Calculated properties

Ba$_{4}$BiAs [Cmcm] was studied in WC, where its density of electronic states g(E) within roughly 0.4 eV on either side of the Fermi level equals 0.557 states/eV per atom.
Ag$_{5}$In [Pmm2] was studied in DFT-PBEsol, where its density of electronic states g(E) within roughly 0.4 eV on either side of the Fermi level equals 0.284 states/eV per atom.
Within DFT (r2SCAN), rutile vanadium dioxide [P4$_{2}$/mnm] (collinear AFM, moments changing sign from one (101) plane to the next) is found to have a density of electronic states g(E) within roughly 0.4 eV on either side of the Fermi level of 0.592 states/eV per atom and a largest on-site spin moment of 0.860 Bohr magnetons.
WHf2SnS8 [C2/m] was studied in TPSS, where its density of electronic states g(E) within roughly 0.4 eV on either side of the Fermi level equals 0.323 states/eV per atom.
antimony [P4/mmm] was studied in RPBE, where its density of electronic states g(E) within roughly 0.4 eV on either side of the Fermi level equals 0.556 states/eV per atom.
Within DFT-PBEsol, Au5CuSn6 [P-3m1] is found to have a density of electronic states g(E) within roughly 0.4 eV on either side of the Fermi level of 0.333 states/eV per atom.
Ti$_{4}$Ir$_{7}$Co [C2/m] was studied in DFT (r2SCAN), where its density of electronic states g(E) within roughly 0.4 eV on either side of the Fermi level equals 1.164 states/eV per atom.
Within optB86b-vdW, Ti6AgAu [P4/mmm] (P4/mmm order with 67% unlike pairs) is found to have a density of electronic states g(E) within roughly 0.4 eV on either side of the Fermi level of 1.592 states/eV per atom.
Within DFT-PBE, Na7MnAs4 [P-42m] (at 1 GPa) (remark: doubtful) is found to have a density of electronic states g(E) within roughly 0.4 eV on either side of the Fermi level of 0.390 states/eV per atom and a spin polarization near the Fermi level of 63.27 %.
Within DFT (LDA), InAu$_{3}$O$_{2}$ [Pmma] (+2.25% uniaxial strain parallel to [001]) is found to have a density of electronic states g(E) within roughly 0.4 eV on either side of the Fermi level of 0.192 states/eV per atom.
Within DFT (r2SCAN), Hf$_{3}$WTi$_{2}$N$_{6}$ [C2/m] (lattice fixed to that of Hf$_{3}$ZrTi$_{2}$N$_{6}$) is found to have a density of electronic states g(E) within roughly 0.4 eV on either side of the Fermi level of 0.429 states/eV per atom.
Within DFT (r2SCAN), Ru$_{2}$CoNiSi$_{8}$ [R3m] (pressure: 12 GPa) is found to have a density of electronic states g(E) within roughly 0.4 eV on either side of the Fermi level of 0.300 states/eV per atom.
Within DFT (r2SCAN), Nb$_{2}$TiVSe$_{8}$ [C2/m] (biaxial ε$_{∥}$ = +1.5%, (001) plane) is found to have a density of electronic states g(E) within roughly 0.4 eV on either side of the Fermi level of 0.442 states/eV per atom, a spin polarization near the Fermi level of 55.87 % and a largest on-site spin moment of 1.865 Bohr magnetons.
NbZr$_{3}$O$_{8}$ [I4/mmm] (pressure: 1.5 GPa) was studied in DFT (r2SCAN), where its density of electronic states g(E) within roughly 0.4 eV on either side of the Fermi level equals 0.337 states/eV per atom.
Within WC, HfWO$_{4}$ [P2$_{1}$/c] (+1% uniaxial strain parallel to [010]) is found to have a density of electronic states g(E) within roughly 0.4 eV on either side of the Fermi level of 0.554 states/eV per atom.
Within r2SCAN+rVV10, CoWP [Pnma] (sheared by +3% between the [100] and [010] axes) (remark: doubtful: the average over energy may be far from the value at the Fermi level itself, and can even change the other way) is found to have a density of electronic states g(E) within roughly 0.4 eV on either side of the Fermi level of 0.587 states/eV per atom.
NbSn$_{3}$Te$_{8}$ [P-6m2] was studied in DFT (LDA), where its density of electronic states g(E) within roughly 0.4 eV on either side of the Fermi level equals 0.637 states/eV per atom.
Within DFT-PBE, WTiO$_{4}$ [P2$_{1}$/c] (-2% uniaxial strain parallel to [100]) is found to have a density of electronic states g(E) within roughly 0.4 eV on either side of the Fermi level of 0.557 states/eV per atom, a total energy per atom referenced to zero strain of 3.326 meV atom⁻¹ and a stress along the uniaxial loading direction (positive for tension) of -4.029 GPa.
Mo2VReS8 [Pmm2] was studied in r2SCAN+D3(BJ), where its density of electronic states g(E) within roughly 0.4 eV on either side of the Fermi level equals 0.387 states/eV per atom.
Si7C6Ge [R3m] (at 8 GPa) was studied in rev-vdW-DF2 (remark: doubtful: the k-mesh, or the interpolation on it, may be too coarse), where its density of electronic states g(E) within roughly 0.4 eV on either side of the Fermi level equals 0.142 states/eV per atom.
Within DFT-PBE, FePdB [Cm] is found to have a density of electronic states g(E) within roughly 0.4 eV on either side of the Fermi level of 0.665 states/eV per atom, a spin polarization near the Fermi level of -43.38 % and a largest on-site spin moment of 2.443 Bohr magnetons.
Within vdW-DF-cx, VPtS2Se2 [P-3m1] (+0.8% biaxial strain in the (0001) plane) is found to have a density of electronic states g(E) within roughly 0.4 eV on either side of the Fermi level of 0.475 states/eV per atom, a spin polarization near the Fermi level of 71.31 % and a largest on-site spin moment of 1.324 Bohr magnetons.
HfZrNbN$_{3}$ [P-3m1] (biaxial ε$_{∥}$ = -1.5%, (0001) plane) was studied in DFT-PBEsol, where its density of electronic states g(E) within roughly 0.4 eV on either side of the Fermi level equals 0.330 states/eV per atom, its total energy per atom referenced to zero strain equals 7.686 meV atom⁻¹ and its average in-plane stress (σ$_{xx}$ + σ$_{yy}$)/2 (tensile > 0) equals -7.032 GPa.
Within DFT (r2SCAN), Hf8N5 [P-4m2] is found to have a density of electronic states g(E) within roughly 0.4 eV on either side of the Fermi level of 0.416 states/eV per atom.
Within DFT-PBEsol, Mn$_{2}$CuAgIn$_{8}$ [P422] is found to have a density of electronic states g(E) within roughly 0.4 eV on either side of the Fermi level of 0.507 states/eV per atom and a largest on-site spin moment of 3.231 Bohr magnetons.
HfWTi$_{2}$O$_{8}$ [Pmm2] (biaxial ε$_{∥}$ = +0.75%, (001) plane) was studied in DFT (LDA), where its density of electronic states g(E) within roughly 0.4 eV on either side of the Fermi level equals 0.143 states/eV per atom.
RuCo$_{3}$Si$_{8}$ [C2/m] was studied in DFT-PBE, where its density of electronic states g(E) within roughly 0.4 eV on either side of the Fermi level equals 0.407 states/eV per atom.
Ta$_{3}$Nb$_{4}$N$_{7}$ [C2/m] (pressure: 3 GPa) was studied in DFT-PBE, where its density of electronic states g(E) within roughly 0.4 eV on either side of the Fermi level equals 0.383 states/eV per atom.
Sn$_{6}$C$_{5}$Ge [P3m1] was studied in rVV10, where its density of electronic states g(E) within roughly 0.4 eV on either side of the Fermi level equals 0.195 states/eV per atom.
MoCrB$_{4}$ [P6/mmm] was studied in DFT-PBEsol, where its density of electronic states g(E) within roughly 0.4 eV on either side of the Fermi level equals 0.481 states/eV per atom and its largest on-site spin moment equals 1.739 Bohr magnetons.
Within DFT-PBE, Mg5In2 [C2/m] (+3% biaxial strain in the (100) plane) is found to have a density of electronic states g(E) within roughly 0.4 eV on either side of the Fermi level of 0.366 states/eV per atom.
Within DFT-PBE, ZrTi3Mo4Si8 [C2] is found to have a density of electronic states g(E) within roughly 0.4 eV on either side of the Fermi level of 0.602 states/eV per atom.